Simulation summary

formula & space group & case & experimental value & method & remark & result \\
\hline
θ-tantalum mononitride & - & (11$\bar{2}$0) face, 4.4 Å film & TaN (phase not stated): work function 4.3 eV (film, approximate, gate metal) & DFT-PBE & - & work function 4.2 eV \\
Al$_3$Ga$_2$P$_2$As$_3$ & Imm2 & - & - & HSE06@PBE & - & calculated direct gap E$_g$,dir 2.005 eV \\
SnSiGe$_2$ & Cm & - & - & GFN1-xTB (tight binding) & - & shear modulus (VRH average) 30.56 GPa; VRH Young's modulus 80.23 GPa; VRH Poisson's ratio 0.313; empirically estimated Vickers hardness 4.614 GPa; polycrystalline longitudinal sound velocity 4.833 km s⁻¹; transverse sound velocity v$_t$ of the polycrystalline aggregate 2.522 km s⁻¹ \\
MoW$_2$Ta$_2$ & Cm & (010) face, 6.7 Å film & - & DFT-PBEsol & - & work function 4.8 eV \\
B$_3$Al$_2$As$_5$ & C2 & - & - & HSE06@PBE & - & calculated direct gap E$_g$,dir 2.313 eV \\
Al$_3$Ag & R$\bar{3}$m & - & - & DFT-PBEsol & doubtful & Fermi velocity averaged over the Fermi surface 9.723 10⁵ m/s \\
Ti2TaNbC4 & P2/m & neutral Nb vacancy, 32-atom cell & - & DFT-PBE & - & average nearest-neighbor outward relaxation at the defect site 0.046 angstrom; maximum host-atom displacement Δr$_{max}$ 0.081 angstrom \\
GeSiP$_2$ & Cm & - & - & PBEsol+D3 & doubtful: the gap is so narrow that the bands may be inverted & CBM effective mass 0.31 m_e \\
MnP & Pnma & - & formation enthalpy -113 kJ/mol, or -0.586 eV/atom & WC & doubtful: it includes the strain energy of another functional's geometry & formation energy from the elements -0.7 eV per atom \\
BaSr & Pm-3m & - & - & revPBE & - & near-Fermi-level density of states (DOS, window half-width ≈ 0.4 eV) 1.130 states/eV per atom \\
Al$_3$In$_5$P$_7$As & Cm & - & - & DFT-PBE & doubtful: it includes the strain energy of another functional's geometry & formation energy from the elements -0.4 eV per atom \\
NbSSe & Pm & - & - & r2SCAN+D3(BJ) & - & length of lattice vector a 5.899 angstrom; lattice parameter b 3.399 angstrom; c-axis length 6.544 angstrom; ∠(a, c) of the conventional cell 107.9 deg \\